formula & system & theory & remark & ⁷¹Ga QCC (C_Q) [MHz] & quadrupolar asymmetry parameter ηQ \\
\hline
InGaZnO₄ quenched into the amorphous state at 3 K ps⁻¹ & Ga atom (bonded to 4 O; 1.91 Å from the defect) at an O vacancy (charge +2; the missing O was bonded to 1 In, 1 Ga and 2 Zn; nearest metals Ga at 1.9 Å, In at 2.1 Å, Zn at 2.5 Å, Zn at 2.5 Å and In at 3.7 Å) & r2SCAN & such values missed their lab check; a learned potential made the glass & 27.5 & 0.46 \\